Simulation summary

With DFT (r2SCAN), we obtain for Sc2Ru3Ga (R-3m, No. 166) a permittivity at 633 nm (ε1) of -7.1 and a permittivity at 633 nm (ε2) of 26.